{"compound": "CaO₆Pb₂Te", "space_group": "P2₁/c, no. 14", "method": "r2SCAN", "net spin moment [μB/atom]": 0.0}